Calculated properties

r2SCAN+rVV10 run on zero-bias MIM junction of FE ZrO2(001) (Pca2_1) with W(110) on both sides, 8 cation planes thick, bcc W strained to fit the film, abrupt single-domain model, polarization counted from cubic fluorite, with 1/2 O removed for each outermost cation at its top interface, polarized toward the top interface, planes counted from the interface that the polarization points away from (remark: not checked against measurements) finished: density of states at the Fermi level in cation plane 1 = 0.10 per eV per cation, density of states at the Fermi level in cation plane 2 = 0.0064 per eV per cation, density of states at the Fermi level in cation plane 3 = 0.00033 per eV per cation, density of states at the Fermi level in cation plane 4 = 3.3e-05 per eV per cation, density of states at the Fermi level in cation plane 5 = 0.00011 per eV per cation, density of states at the Fermi level in cation plane 6 = 0.0016 per eV per cation